Calculated properties

Q: What does HSE06 + spin-orbit coupling give for conduction electrons in trigonal Sr2Zn2O2TeS (space group P3m1)?
A: The thermopower S with 1e+18 carriers/cm³ at 300 K is -344 uV/K, the thermopower S with 1e+19 carriers/cm³ at 300 K is -162 uV/K and the thermopower S with 1e+20 carriers/cm³ at 300 K is -51 uV/K.

Q: What does r2SCAN + spin-orbit coupling give for holes in In2HfS3 (space group P21/m) (remark: The undoped crystal's own electrons and holes change the coefficient by 10 μV/K or more up to 10¹⁹ per cm³ at 300 K, up to 10²⁰ at 600 K and up to 10²⁰ at 900 K, and the second set's often at heavier doping and lower temperature too. Those values, of which some even have their sign reversed, hang on the gap, and on giving electrons and holes the same relaxation time. r2SCAN usually makes a gap too narrow. HSE06 gives these bands a gap of 0.11 eV)?
A: The thermopower S with 1e+18 carriers/cm³ at 300 K is 7 uV/K, the thermopower S with 1e+19 carriers/cm³ at 300 K is 92 uV/K, the thermopower S with 1e+20 carriers/cm³ at 300 K is 88 uV/K and the thermopower S with 1e+21 carriers/cm³ at 300 K is 12 uV/K.

Task: estimate the HSE06 + spin-orbit coupling result for free holes in rhombohedral BiInF6 (space group R-3).
Answer: thermopower S with 1e+18 carriers/cm³ at 300 K 687 uV/K, thermopower S with 1e+19 carriers/cm³ at 300 K 488 uV/K, thermopower S with 1e+20 carriers/cm³ at 300 K 294 uV/K and thermopower S with 1e+21 carriers/cm³ at 300 K 118 uV/K

Task: estimate the r2SCAN + spin-orbit coupling result for free holes in tetragonal MoO3 (space group P4/nmm) (remark: The undoped crystal's own electrons and holes change the coefficient by 10 μV/K or more up to 10²⁰ per cm³ at 300 K, up to 10²⁰ at 600 K and up to 10²¹ at 900 K, and the second set's often at heavier doping and lower temperature too. Those values, of which some even have their sign reversed, hang on the gap, and on giving electrons and holes the same relaxation time. r2SCAN usually makes a gap too narrow. HSE06 gives these bands a gap of 0.82 eV).
Answer: thermopower S with 1e+18 carriers/cm³ at 300 K -185 uV/K, thermopower S with 1e+19 carriers/cm³ at 300 K -108 uV/K, thermopower S with 1e+20 carriers/cm³ at 300 K 219 uV/K and thermopower S with 1e+21 carriers/cm³ at 300 K 73 uV/K